First-principles data

Compound, Case, Method, Remark, ΔE_seg from a substitutional site in bulk NiAl (negative = attractive) [eV]
Mg_Ni at the Σ3 (112)[1-10] STGB in CsCl-type NiAl, "substitutional at a Ni site 1.3 Å from the GB plane, one solute per 0.80 nm²", r2SCAN, not checked against measurements, -0.47